Simulation summary

Heusler Ni2VSn was studied in HSEsol (remark: in its own antiferromagnetic order), where its total magnetic moment per atom equals 0.00 μB/atom. Within rev-vdW-DF2, BiTeCl in P6_3mc, #186 is found to have a V/N of 33.1 Å³ per atom.